Simulation summary

Task: estimate the ωB97X-D3(BJ) result for gaseous TiFCl3⁺ (doublet, cation of: trichlorofluorotitanium).
Answer: max. bond angle Cl-Ti-F 117 deg